Calculated properties

NiCo<sub>5</sub>Fe<sub>6</sub> (space group No. 71) | DFT (r2SCAN) | cell volume per atom: 11.4 Å^3/atom
BeCdGeO4 (space group I-4) | SevenNet-0+D3(BJ) (machine-learned potential) | enthalpy of formation: -1.91 eV/atom
Al<sub>3</sub>GaInP<sub>5</sub> (space group No. 160), (0001)-plane biaxial strain: +3.6% | DFT (PBEsol) | CBM effective mass: 0.15 m₀
FeRbSe<sub>2</sub> (space group No. 15) | DFT (PBEsol) | cell volume per atom: 27.7 Å^3/atom
SrCF (space group C2/m), -4.5% biaxial strain in the (001) plane | GLLB-SC | CBM effective mass: 1.02 m₀
Na2BaNb2O7 (space group I4/mmm) | TPSS (remark: doubtful: it includes the strain energy of another functional's geometry) | enthalpy of formation: -2.50 eV/atom
ScAgSi (space group P-62m) | DFT (PBEsol) | cell volume per atom: 17.2 Å^3/atom
wurtzite AlAs (space group P63mc), -1% uniaxial strain along [0001] | rSCAN | hole conductivity effective mass (directional harmonic mean): 0.299 m₀ | energy difference ΔE with respect to the unstrained lattice: 1.082 meV/atom | uniaxial tensile stress (negative in compression): -1.507 GPa
C12H8AgN5O3 (space group C2, no. 5) | DD-r2SCANH | theoretical lowest direct band-gap energy E<sub>dir</sub>: 5.232 eV
CuInTe2 (space group Pmn21), +3% biaxial strain in the (001) plane, other dimensions held | PET-OMAD-S (machine-learned potential) | energy difference ΔE with respect to the unstrained lattice: 15.23 meV/atom | avg. in-plane stress (+ = tension): 2.572 GPa
Pb<sub>2</sub>HgMgAs<sub>4</sub> (space group No. 82) | DFT (r2SCAN) | density ρ: 6.571 g cm⁻³ | avg. NN distance r<sub>NN</sub>: 2.651 Å | a-axis length: 6.193 Å | lattice parameter c: 12.37 Å | ⟨d⟩ from the Pb site to its 4 NNs: 2.723 Å
SnNa<sub>2</sub>MgSe<sub>4</sub> (space group No. 82) | PET-OMat-S (machine-learned potential) (remark: doubtful: it relaxed to a cell whose proportions differ from the given one's by over 8%) | compression modulus: 24 GPa
Bi<sub>4</sub>Ni<sub>4</sub>TiZrMg<sub>2</sub> (space group No. 82) | WC (remark: doubtful: it includes the strain energy of another functional's geometry) | enthalpy of formation: -0.24 eV/atom
Ca2In (space group Pnma), +2% biaxial strain in the (001) plane, other dimensions held | optB88-vdW | N(E) within ~0.4 eV of E<sub>F</sub>: 0.826 states/eV per atom | energy difference ΔE with respect to the unstrained lattice: 5.312 meV/atom | avg. in-plane stress (+ = tension): 1.278 GPa
Li2UO4 (space group Cmmm) | GAM | hole conductivity effective mass (directional harmonic mean): 3.180 m₀ | Hill-averaged shear modulus G<sub>H</sub>: 15.47 GPa | isotropic Young's modulus in the Voigt–Reuss–Hill (VRH) scheme: 41.29 GPa | ν<sub>VRH</sub>: 0.334 | longitudinal wave speed c<sub>L</sub> in a polycrystal: 3.368 km/s
Mg6BiSbN (space group F-43m), +2% biaxial strain in the (001) plane | DFT (PBEsol) | cell volume per atom: 20.0 Å^3/atom
Os<sub>9</sub>O<sub>10</sub> (space group No. 2) | MACE-MPA-0 (machine-learned potential) (remark: without LO-TO splitting) | highest phonon wavenumber at q = 0 (without LO–TO splitting): 493 cm⁻¹
CdZnTe<sub>2</sub> (space group No. 115), uniaxial strain ∥ [110]: +1.5% | DFT (r2SCAN) | strain averaged over the two transverse directions: -0.557 %
Pd<sub>3</sub>Pt<sub>3</sub>Y<sub>2</sub> (space group No. 47), (001)-plane biaxial strain: +1% | DFT (r2SCAN) | cell volume per atom: 17.4 Å^3/atom
SnPt<sub>4</sub>Sc<sub>5</sub> (space group No. 123) | MVS | theoretical bandgap energy: 0.00 eV
AuCuCs<sub>4</sub>As<sub>2</sub> (space group No. 12) | DFT (r2SCAN) | enthalpy of formation: -0.53 eV/atom
PbSnGe<sub>4</sub>Si<sub>10</sub> (space group No. 38), +1.5% (010) biaxial strain, out-of-plane dimension fixed | GFN1-xTB (tight binding) | energy difference ΔE with respect to the unstrained lattice: 5.579 meV/atom | avg. in-plane stress (+ = tension): 2.379 GPa
antimony pentaselenide (space group No. 12), fixed As<sub>2</sub>Se<sub>5</sub> cell | BEEF-vdW | N(E) within ~0.2 eV of E<sub>F</sub>: 0.151 states/eV per atom
Ge<sub>2</sub>SeTe, 2D sheet | rMS-RPBEl | VBM depth below vacuum: 4.15 eV